With LDA, we obtain for arsenic on the tin site (site 4 of 6) in AuCuInSn3 (#156) (sublattice concentration 1/18) (remark: doubtful: it includes the strain energy of another functional's geometry) a substitution energy of 0.2 eV.
Calculations on antimony on the tellurium site in Sn3Te2S2 (#2) (sublattice concentration 1/10) with rev-vdW-DF2 (remark: doubtful: it includes the strain energy of another functional's geometry) yield a substitution energy of 0.7 eV.
With MACE-MPA-0 (machine-learned potential), we obtain for titanium on the calcium site in Ca2PtNi3 (#166) (sublattice concentration 1/8) a substitution energy of 0.5 eV.
With r²SCAN-L, we obtain for aluminum on the silicon site in PtSi2 (#58) (sublattice concentration 1/16) a substitution energy of -0.1 eV.
Calculations on arsenic on the tin site (4-fold site) in La2Rh4GaSn3 (#21) (sublattice concentration 1/9) with MACE-MPA-0 (machine-learned potential) yield a substitution energy of -0.9 eV.
Calculations on nitrogen on the arsenic site (site 6 of 6) in In5GaAs6 (#156) (sublattice concentration 1/18) with SevenNet-0 (machine-learned potential) yield a substitution energy of 1.6 eV.
With r²SCAN+SOC, we obtain for phosphorus on the sulfur site in CuAu-ordered CuInS2 (#115) (sublattice concentration 1/16) (remark: doubtful: it includes the strain energy of another functional's geometry) a substitution energy of 1.3 eV.
With PBEsol, we obtain for manganese on the mercury site in zinc-blende HgTe (sublattice concentration 1/16) a substitution energy of 0.5 eV.
With rev-vdW-DF2, we obtain for titanium on the hafnium site in Hf2Ge (#140) (sublattice concentration 1/16) (remark: doubtful: it includes the strain energy of another functional's geometry) a substitution energy of 0.3 eV.
Calculations on aluminum on the mercury site (site 1 of 3) in MgHg3Zn2Te6 (#156) (sublattice concentration 1/9) with PBEsol (remark: doubtful) yield a substitution energy of 0.0 eV.
With HSE06, we obtain for tin on the chromium site (site 2 of 2) in RhCr3S6 (#148) (sublattice concentration 1/9) a substitution energy of 2.4 eV.
With r²SCAN+D4, we obtain for boron on the carbon site in β-CdC2O4 (sublattice concentration 1/8) a substitution energy of -0.6 eV.
Calculations on Zn substituting for Na in NaAg2BiBr6 (R3) (1 in 4) with r²SCAN+D3(BJ)-ATM yield a substitution energy of 3.3 eV.
Calculations on lead on the tin site in Zr4NiSn (#124) (sublattice concentration 1/4) with r²SCAN+SOC yield a substitution energy of 0.7 eV.
Calculations on vanadium on the molybdenum site in NdTlMo2O8 (#126) (sublattice concentration 1/4) with PBEsol (remark: doubtful) yield a substitution energy of -0.1 eV.
With HSE06, we obtain for I substituting for Br (4-fold site) in CsLi2Br3 (P-4m2) (1 in 24) a substitution energy of 0.7 eV.
With HSE06, we obtain for P substituting for Se (site 3 of 4) in TiMo3Se8 (Pmm2) (1 in 16) (remark: doubtful: it includes the strain energy of another functional's geometry) a substitution energy of 1.5 eV.
Calculations on palladium on the iridium site in Cu3Au-type TaIr3 (sublattice concentration 1/24) with PBEsol yield a substitution energy of 0.5 eV.
With r²SCAN+D3(BJ), we obtain for titanium on the indium site (site 7 of 7) in In7NP3As3 (#44) (sublattice concentration 1/14) (remark: doubtful: it includes the strain energy of another functional's geometry) a substitution energy of -0.1 eV.
With HSE06, we obtain for gold on the silicon site in thortveitite-type Y2Si2O7 (sublattice concentration 1/6) a substitution energy of 12.5 eV.
With WC, we obtain for bismuth on the mercury site in stannite-type Cu2HgSnTe4 (sublattice concentration 1/4) (remark: doubtful: it includes the strain energy of another functional's geometry) a substitution energy of 1.1 eV.
With PBEsol, we obtain for palladium on the ruthenium site (14-fold site) in Ru2PtNiAl4 (#99) (sublattice concentration 1/8) (remark: doubtful) a substitution energy of -0.8 eV.
Calculations on mercury on the aluminum site in Au7Al3 (#186) (sublattice concentration 1/12) with r²SCAN+SOC (remark: doubtful: it includes the strain energy of another functional's geometry) yield a substitution energy of 1.2 eV.
With MACE-MPA-0 (machine-learned potential), we obtain for K substituting for Ba (12-fold site) in Ba2Ta2O7 (Cmcm) (1 in 8) a substitution energy of 2.8 eV.
Calculations on Ag substituting for Pt (site 2 of 2) in La3IrPt2 (C2/m) (1 in 12) with r²SCAN+SOC (remark: doubtful: it includes the strain energy of another functional's geometry) yield a substitution energy of 2.1 eV.
With HSE06, we obtain for calcium on the titanium site in C15 TiCr2 (sublattice concentration 1/8) a substitution energy of 4.9 eV.
Calculations on germanium on the silicon site in Y2Pd5Si2 (#123) (sublattice concentration 1/8) with MACE-MPA-0 (machine-learned potential) yield a substitution energy of 0.4 eV.
With PBEsol, we obtain for iron on the manganese site in YMnCo4 (#216) (sublattice concentration 1/4) a substitution energy of 0.1 eV.
Calculations on Pb substituting for Si in stishovite (SiO2) (P42/mnm) (1 in 16) with PBEsol yield a substitution energy of 8.8 eV.
Calculations on platinum on the ruthenium site in orthorhombic RuB2 (sublattice concentration 1/8) with AM05 (remark: doubtful: it includes the strain energy of another functional's geometry) yield a substitution energy of 1.9 eV.
Calculations on niobium on the tungsten site (next to 5 S and 1 Te) in a sheet of W2S3Te (sublattice concentration 1/12) with r²SCAN+rVV10 yield a substitution energy of -0.9 eV.
Calculations on tungsten on the vanadium site in VRuGa (#107) (sublattice concentration 1/9) with MACE-MPA-0 (machine-learned potential) yield a substitution energy of 0.9 eV.